Calculated properties

La6NiRhIn2 (No. 2); DFT (r2SCAN) (remark: metallic, and in good metals electrons carry most of the heat); bulk modulus divided by modulus of rigidity: 4.36; P-wave velocity VP: 3.05 km s⁻¹; transverse acoustic velocity: 1.28 km s⁻¹; mean sound speed: 1.45 km s⁻¹; Debye temperature θD: 135 K; minimum phonon thermal conductivity: 0.31 W/m·K
MgCrTeO6 (No. 163); DFT (r2SCAN); minimum tellurium–oxygen bond distance d_min: 1.93 Å; minimum chromium–oxygen bond distance d_min: 1.95 Å; minimum magnesium–oxygen bond distance d_min: 2.04 Å
AlTiNbO6 (No. 102); DFT (r2SCAN); electron effective mass m*: 1.60 m0
PuVF6 (No. 2); hybrid DFT (HSE06); largest absolute integrated magnetization in any Pu atomic sphere: 4.41 μB; largest absolute integrated magnetization in any V atomic sphere: 1.53 μB
ZnGa2TeSe3 (P1); r2SCAN+rVV10; hole effective mass along a direction 3° from [11−1]: 0.19 m0; hole effective mass along a direction 8° from [111]: 1.4 m0; hole effective mass along a direction 3° from [1−10]: 3.3 m0
Y4Au2O (No. 11); DFT (r2SCAN); heat of formation: -1.45 eV per atom
TlLuS2 (No. 166); hybrid DFT (HSE06); theoretical E_gap: 1.75 eV
PdAlCrO6 (No. 102); r2SCAN + SOC; orbital moment of Cr for c-axis magnetisation: -0.025 μB; orbital moment μL of Cr for spins parallel to the a axis: -0.021 μB
Rb3K4O2I3 (Immm); hybrid DFT (HSE06); theoretical E_gap: 2.09 eV
VAsO4 (Pnna); r2SCAN shifted to the HSE06 gap; long-wavelength index of refraction: 2.40; high-frequency dielectric constant ε∞: 5.78; n(589 nm): 2.56; Δn(λ → ∞): 0.118; birefringence (λ = 589 nm): 0.118; photon energy at which the direct absorption coefficient reaches 1 μm⁻¹: 2.93 eV
CaAg2SiS4 (No. 23); DFT (r2SCAN); bulk modulus divided by modulus of rigidity: 3.41; P-wave velocity VP: 4.09 km s⁻¹; transverse acoustic velocity: 1.88 km s⁻¹; mean sound speed: 2.12 km s⁻¹; Debye temperature θD: 228 K; minimum phonon thermal conductivity: 0.57 W/m·K
BaSnF4 (No. 166); hybrid DFT (HSE06); theoretical Eg^dir: 5.12 eV; theoretical band gap in the presence of spin-orbit coupling: 4.85 eV; theoretical spin-orbit-corrected direct band-gap energy: 5.08 eV
CsAuCmTe3 (No. 63); r2SCAN+rVV10; minimum gold–tellurium bond distance d_min: 2.74 Å; Cm–Te nearest-neighbor distance: 3.08 Å; minimum cesium–tellurium bond distance d_min: 3.79 Å
SrTcH9 (P63/mmc); DFT (r2SCAN); electron density-of-states effective mass: 1.3 m0; 300 K effective density of conduction-band states NC: 3.9e+19 per cm³; energy separation to the next conduction band: 1.00 eV; effective mass of holes: 0.91 m0; hole DOS mass mdh: 1.4 m0; hole effective density of states (Nv) at 300 K: 4.2e+19 per cm³
MnPdAu2 (No. 123); DFT (r2SCAN); unscreened plasma frequency: 5.98 eV; √⟨v_F²⟩: 8.82 ×10⁵ m/s; ρλ: 13.0 ×10⁻¹⁶ Ω m²; lowest Drude plasma frequency: 5.83 eV; largest principal plasma frequency: 6.27 eV; electrical resistivity times electron mean free path (ρ·λ) for transport along the best axis: 12.7 ×10⁻¹⁶ Ω m²
LiPa2UO8 (No. 22); DFT (r2SCAN); magnitude of ms(U) with SOC: 0.77 μB; net spin moment with SOC: 0.90 μB per formula unit